First-principles data

rigid-ion Morse (force field) run on Al₂O₃ (C2/c), (010)-oriented surface, d_slab = 11.5 Å finished: surface energy = 2.32 J/m² [experiment: Al2O3 (phase not stated): mean surface energy 0.905 J/m² (face)]
vdW-DF3-opt2 run on Ni₅GeAs₂ (Immm), (001)-oriented surface, d_slab = 16.8 Å (remark: doubtful: it includes the strain energy of another functional's geometry) finished: surface energy = 1.20 J/m²
MACE-MPA-0+D3(BJ) (machine-learned potential) run on SnRbCl₃ (P2₁/m), (100)-oriented surface, d_slab = 5.5 Å finished: surface energy = 0.19 J/m²
EAM (force field) run on Mo₂WTa₃ (P4/mmm), (110)-oriented surface, d_slab = 9.0 Å finished: surface energy = 2.17 J/m²
PET-OMat-S (machine-learned potential) run on In₄Pd₅Hf (P4/mmm), (110)-oriented surface, d_slab = 7.0 Å finished: surface energy = 0.85 J/m²
DFT (PBEsol) run on NaLaTiO4 (P4/nmm), (100) surface, 5.6 Å film finished: surface energy = 0.98 J/m²
DFT (r2SCAN) run on KHI₂ (I4/mcm), (100)-oriented surface, d_slab = 3.9 Å finished: surface energy = 0.13 J/m²
DFT (r2SCAN) run on Sc3GaO (Cmcm), (110) surface, 9.5 Å film finished: surface energy = 1.46 J/m²
hybrid DFT (HSE06) run on Ir₂Mg₂Sr (I4/mmm), (100)-oriented surface, d_slab = 10.9 Å (remark: doubtful: it includes the strain energy of another functional's geometry) finished: surface energy = 1.25 J/m²
DFT (PBEsol) run on InCo (P6/mmm), (10-10)-oriented surface, d_slab = 10.4 Å finished: surface energy = 1.54 J/m²
hybrid DFT (HSE06) run on Nb3VGa2C2 (P3m1), (11-20) surface, 6.1 Å film (remark: doubtful: it includes the strain energy of another functional's geometry) finished: surface energy = 2.62 J/m²
vdW-DF-cx run on AgCoY₄ (C2/c), (100)-oriented surface, d_slab = 12.2 Å (remark: doubtful: it includes the strain energy of another functional's geometry) finished: surface energy = 1.31 J/m²
DFT (PBEsol) run on TaGeSb (P4/nmm), (100)-oriented surface, d_slab = 9.3 Å finished: surface energy = 1.66 J/m²
DFT (r2SCAN) run on Ru₆NbHf₅ (Immm), (001)-oriented surface, d_slab = 6.8 Å finished: surface energy = 2.39 J/m²
DFT (r2SCAN) run on Cu₄Pt₅Mo (P4/mmm), (110)-oriented surface, d_slab = 7.8 Å finished: surface energy = 2.14 J/m²
DFT (PBEsol) run on Bi₂Sr₃ (P-3m1), (11-20)-oriented surface, d_slab = 14.1 Å finished: surface energy = 0.53 J/m²
HSE03 run on SnRuSc₂ (P4/mmm), (110)-oriented surface, d_slab = 6.8 Å (remark: doubtful: it includes the strain energy of another functional's geometry) finished: surface energy = 1.45 J/m²
r²SCAN+SOC run on Nb8Au (I4/mmm), (110) surface, 6.8 Å film (remark: doubtful: it includes the strain energy of another functional's geometry) finished: surface energy = 2.67 J/m²
PET-OMAD-S (machine-learned potential) run on GaCuPdCa (R3m), (11-20)-oriented surface, d_slab = 17.1 Å finished: surface energy = 1.08 J/m²
hybrid DFT (HSE06) run on KSnF3 (R-3), (10-11) surface, 16.0 Å film finished: surface energy = 0.23 J/m²
DFT (PBEsol) run on Sc6Au5Ga (Cmmm), (010) surface, 14.3 Å film finished: surface energy = 1.21 J/m²
hybrid DFT (HSE06) run on Al₃PdRh₂Hf₃ (P-62m), (10-10)-oriented surface, d_slab = 6.2 Å (remark: doubtful: it includes the strain energy of another functional's geometry) finished: surface energy = 2.25 J/m²
DFT (PBEsol) run on LaBa₈ (I4/mmm), (100)-oriented surface, d_slab = 12.6 Å finished: surface energy = 0.45 J/m²
WC run on Y₂CaAs₂ (P4/mbm), (100)-oriented surface, d_slab = 11.6 Å (remark: doubtful: it includes the strain energy of another functional's geometry) finished: surface energy = 1.40 J/m²
DFT (PBEsol) run on Ni8Al (I4/mmm), (001) surface, 3.5 Å film finished: surface energy = 2.57 J/m²
r²SCAN+SOC run on Sr2MgAu (P4/mmm), (110) surface, 8.1 Å film (remark: doubtful: it includes the strain energy of another functional's geometry) finished: surface energy = 0.54 J/m²
HSE03 run on Al₄GaP₂Sb₃ (Cm), (010)-oriented surface, d_slab = 4.2 Å (remark: doubtful: it includes the strain energy of another functional's geometry) finished: surface energy = 0.53 J/m²
HSEsol run on InZnRhSr (R3m), (11-20)-oriented surface, d_slab = 8.8 Å (remark: doubtful: it includes the strain energy of another functional's geometry) finished: surface energy = 0.92 J/m²
DFT (PBEsol) run on CrNb₄N₅ (I4/m), (001)-oriented surface, d_slab = 6.5 Å finished: surface energy = 1.50 J/m²
hybrid DFT (HSE06) run on La3Rh2In3 (P-62m), (10-10) surface, 6.6 Å film (remark: doubtful: it includes the strain energy of another functional's geometry) finished: surface energy = 0.89 J/m²
HSE12s run on AlPd₆La₂ (P-3m1), (10-10)-oriented surface, d_slab = 19.8 Å (remark: doubtful: it includes the strain energy of another functional's geometry) finished: surface energy = 1.25 J/m²
hybrid DFT (HSE06) run on SrBaSi (Pnma), (100)-oriented surface, d_slab = 8.4 Å finished: surface energy = 0.52 J/m²